First-principles data

Formula  Case  Theory  Remark  Lower limit of log10 of the uptake-rate ratio Ru(0001)/SiO$_{2}$ at 350 °C  Upper limit of log10(R_Ru(0001)/R_SiO$_{2}$) for uptake at 350 °C
clean Ru(0001) vs. amorphous SiO$_{2}$ with 4.1 OH/nm²  initial uptake of tricarbonyl(trimethylenemethane)ruthenium after the inhibitor benzotriazole (100 Pa; a layer with a one-molecule gap in each cell wherever it stays), precursor pressure at the surface 10 Pa  transition-state theory on r2SCAN+rVV10 (no better than guessing on published processes)  this method missed its lab check on sticking probabilities; first steps on ideal surfaces, not a film's selectivity; one patch of a glass that a learned potential made; the limits are for a further step that takes 1 s or no time; the reference surface relaxed to a lower form; the slab has a lower form; this approach missed its lab check on selectivity; uptake on Ru(0001) may be too high; uptake on SiO2 may be too low  11.5  12.8